Simulation summary

an isolated H⁰–Si⁰ atom pair (collision: head-on, energy: CM frame, electronic state: lowest found) was studied in scalar-relativistic CCSD(T) (remark: not checked against measurements), where its closest-approach distance at 1 eV equals 1.031 Å, its closest-approach distance at 3 eV equals 0.963 Å, its closest-approach distance at 10 eV equals 0.821 Å, its closest-approach distance at 30 eV equals 0.629 Å, its closest-approach distance at 100 eV equals 0.3839 Å and its closest-approach distance at 300 eV equals 0.2196 Å.
Within scalar-relativistic PBE0, an isolated In⁰–Te⁰ atom pair (collision: head-on, energy: CM frame, electronic state: lowest found) (remark: not checked against measurements) is found to have a closest-approach distance at 1000 eV of 0.732 Å and a closest-approach distance at 3000 eV of 0.528 Å.
an isolated As⁰–Se⁰ atom pair (collision: head-on, energy: CM frame, electronic state: lowest found) was studied in scalar-relativistic LDA (remark: not checked against measurements), where its closest-approach distance at 1000 eV equals 0.601 Å and its closest-approach distance at 3000 eV equals 0.4183 Å.
an isolated pair of neutral P and Tl atoms (lowest electronic state found, head-on collision, by centre-of-mass energy) was studied in scalar-relativistic PBE0 (remark: not checked against measurements), where its closest-approach distance at 300 eV equals 0.839 Å, its closest-approach distance at 1000 eV equals 0.599 Å and its closest-approach distance at 3000 eV equals 0.4176 Å.